Calculated properties

When a Ga atom (bonded to 5 O; 3.37 Å from the defect) at an O vacancy (charge +2; the missing O was bonded to 2 Ga and 2 Zn; nearest metals Ga at 2.1 Å, Zn at 2.2 Å, Zn at 2.5 Å, Ga at 2.6 Å and Ga at 3.4 Å) in non-crystalline In–Ga–Zn oxide with [In]:[Ga]:[Zn] = 1:2:1 is calculated with r2SCAN (remark: such values missed their lab check; a learned potential made the glass), the ⁷¹Ga quadrupolar coupling constant C_Q is 20.7 MHz and the quadrupolar asymmetry is 0.36. When Si-for-Ru substitution in a stack of amorphous Al₂O₃ between Ru(0001) electrodes (at interface 1, in the electrode monolayer next to the oxide, with 1 O–defect and 9 Ru–defect bonds, 10.5×10¹³ cm⁻²) is calculated with r2SCAN (remark: one site in one model), the nearest-neighbour distance of the Si atom (Si–O) is 1.670 angstrom and the atoms-in-molecules (AIM) net charge on the silicon atom is 1.06 e. When the complex formed by a Li interstitial and La on the Hf site in monoclinic hafnium oxide in P2₁/c (charge +1, spin 1/2, about C1 symmetry, nucleus: Hf with 7 O at 2.03 to 2.73 Å and 1 Li at 2.58 Å, 2.73 Å from the atom with the most spin) is calculated with HSE06, the atomic spin population (Voronoi partitioning) is -0.012 electrons, the p-orbital spin population in the atom's PAW sphere is -0.001 electrons and the d-orbital spin population in the atom's PAW sphere is -0.011 electrons. When an O atom (bonded to 1 In, 1 Ga and 2 Zn; 3.44 Å from the defect) at interstitial H (charge +1; as a hydroxyl; nearest metals In at 2.6 Å, Zn at 2.7 Å, In at 2.8 Å, In at 2.8 Å and Ga at 2.9 Å) in non-crystalline In–Ga–Zn oxide with [In]:[Ga]:[Zn] = 5:1:6 is calculated with LAK on r²SCAN geometries (remark: such values missed their lab check; a learned potential made the glass), the ¹⁷O quadrupole coupling C_Q (eQV_zz/h) is -1.63 MHz. When a Zn atom (neighbours O at 1.95, 1.99 and 2.07 Å; nearest metal Ga at 2.84 Å; 1.66 Å from the defect) at an O vacancy (charge +1; the missing O was bonded to 2 Ga and 1 Zn; nearest metals Ga at 1.7 Å, Zn at 1.7 Å, Ga at 2.9 Å, Ga at 3.1 Å and Ga at 3.3 Å) in amorphous In-Ga-Zn oxide (In:Ga:Zn = 1:4:1) is calculated with LAK on r²SCAN geometries (remark: a learned potential made the glass; this form is never the stable one in HSE06), the atomic s spin population ρs in the PAW sphere is 0.019 electrons, the p-orbital spin population in the atom's PAW sphere is 0.020 electrons and the d-orbital spin population in the atom's PAW sphere is 0.019 electrons. We ran optB88-vdW//rev-vdW-DF2 on the reaction Rh(C2H4)2(acac)* → Rh(C2H4)(acac)* + C2H4* on Rh(111) precovered with 10.2 O per nm² (1.57 nm² cell, acac: acetylacetonate) (remark: the same calculation in rev-vdW-DF2 missed its lab check on clean surfaces' barriers; includes a transfer of charge that depends on the cell, and is probably overstated) and found that its activation energy (Ea) relative to the adsorbed reactant state is 1.04 eV. When the reaction S-S + HBr → S-Br + H-S of one molecule with one S-S bond in a-GeS₂ (at one 2.06 Å bond picked as typical, with the attacked S bonded to 1 S and 1 Ge, and the leaving S to 1 S and 1 Ge at an angle of 94° to the bond, with the molecule beside it, before it reacts) is calculated with r²SCAN+rVV10 (remark: a learned potential made the glass), the net Bader charge of the sulfur atom under attack is -0.32 e, the Bader charge of the leaving sulfur is -0.31 e, the atoms-in-molecules (AIM) net charge of the molecule's bromine is -0.20 e and the Bader charge of the transferred hydrogen is 0.16 e. We ran rev-vdW-DF2 on dissociation of adsorbed SiI₂OH into SiIOH* and I* on Si-terminated Mo₅Si₃(110) (remark: not checked against measurements) and found that its reaction energy at infinite separation of the adsorbed species is -0.88 eV. We ran rev-vdW-DF2 on an ordered monolayer of the sulfonic acid C4H10O3S (R-SO3H → RSO3* + ½ H2, R = butyl) on bare Ni(111) (3.21 molecules per nm², 1 per cell) (remark: not checked against measurements; uncertain by about 0.2 μB) and found that its change in spin moment of the ferromagnetic slab upon adsorption is 0.2 μB per molecule. We ran HSE06 + one-dimensional multiphonon theory on As on O's site in α-Al2O3 in R-3c (net spin 0 μB at charge +3 and 1 μB at charge +2, in a metastable form at charge +2) (remark: it has rearranged away from the named sites; one charge is never the lowest (negative U); from an extrapolated curve; other routes probably dominate; depends on where the coupling is taken; such values missed their lab check badly, and real capture can be far faster) and found that its direct multiphonon electron capture cross-section at room temperature, charge state +3 is 1.1e-18 cm², its direct multiphonon electron capture cross-section at 150 K, charge state +3 is 3.8e-19 cm², its direct multiphonon electron capture cross-section at 450 K, charge state +3 is 4.3e-18 cm², its nonradiative electron capture coefficient at room temperature, direct multiphonon emission, for a center initially in charge state +3 is 2.1e-11 cm³/s and its activation energy of the electron capture cross-section near 300 K, charge state +3 is 0.07 eV. We ran rev-vdW-DF2 on the reaction Co(acac)2(g) + 16 H2O(g) → Co(s) + 10 CO2(g) + 23 H2(g) (acac: acetylacetonate) (remark: this method missed its lab check, putting depositions too far uphill) and found that its electronic reaction energy ΔEr is 8.45 eV, its reaction free energy at 200 °C with each gas at 1 bar is -4.22 eV, its reaction free energy at 300 °C with each gas at 1 bar is -5.98 eV and its reaction free energy at 400 °C with each gas at 1 bar is -7.81 eV. We ran r²SCAN on r²SCAN+rVV10 geometries on a Cl atom (bonded to P; one of 3 alike) of intact adsorbed PCl3 on adsorbate-free Ir(111) (0.98 nm⁻² coverage) (remark: at best metastable, as a reacted form is lower) and found that its Bader atomic charge q(Cl) in the electronic ground state is -0.54 e, its net Bader charge of the core-ionized chlorine atom, core-hole charge included is 0.03 e and its Bader electrons gained by the adsorbate upon core-hole creation (overestimates the charge transfer) is 0.68. When gaseous GaMe2(NMe3) (name: dimethyl(trimethylamine)gallium) is calculated with binary-encounter-Bethe (BEB) theory on Hartree-Fock orbitals with an ωB97M-V threshold (remark: this method missed its lab check), the maximum total electron-impact ionization cross section is 19.9 Å². When an O atom (bonded to 1 In, 2 Ga and 1 Zn; 3.54 Å from the defect) at interstitial H (charge +1; as a hydroxyl; nearest metals Ga at 2.4 Å, Ga at 2.5 Å, Ga at 2.5 Å, Zn at 2.6 Å and In at 3.1 Å) in non-crystalline In–Ga–Zn oxide with [In]:[Ga]:[Zn] = 1:3:2 is calculated with r2SCAN (remark: not checked against measurements; a learned potential made the glass; without the cell's charged background, about 0.2 eV higher per unit of positive charge; with the core hole its sign may differ), the initial-state O 1s binding energy relative to the average for oxygen in the defect-free film is -0.12 eV and the O 1s binding energy shift in the initial-state approximation, relative to the same atom without the defect is 0.33 eV. We ran HSE06 on the complex formed by a Cr interstitial and substitutional In in silicon-I (charge +1, spin 2, about Cs symmetry, nucleus: Si with 4 Si at 2.33 to 2.41 Å and 1 Cr at 2.56 Å, 2.56 Å from the atom with the most spin) (remark: the isotropic part lacks core polarization) and found that its isotropic HFCC of ²⁹Si is 8.31 MHz and its ²⁹Si dipolar hyperfine coupling T (A∥ = a_iso + 2T) is 0.68 MHz. When an oxygen–germanium divacancy in α-quartz germanium dioxide in P3₁21 (defect charge of -2) is calculated with r2SCAN, the Bader charge of one O atom 3.1 Å from the defect center is -1.25 e, the Bader charge of one O atom 3.5 Å from the defect center is -1.26 e, the Bader charge of one O atom 3.7 Å from the defect center is -1.25 e, the Bader charge of one Ge atom 4.0 Å from the defect center is 2.55 e, the Bader charge of one O atom 4.5 Å from the defect center is -1.27 e and the Bader charge of one Ge atom 4.5 Å from the defect center is 2.42 e.